Calculated properties

Within PBE, gamma-CuI (F-43m) (at 2 GPa) (remark: doubtful) is found to have an orientationally averaged electronic relative permittivity εr,∞ of 6.401. When CuI (F-43m) at ambient pressure is measured, the electronic permittivity is 5.5 (optical dielectric constant).
Within HSE06@PBE, a two-dimensional crystal of In6TeS5 (uniaxially strained by -0.75% along a shortest lattice vector) is found to have a calculated lowest direct band-gap energy E_dir of 2.851 eV.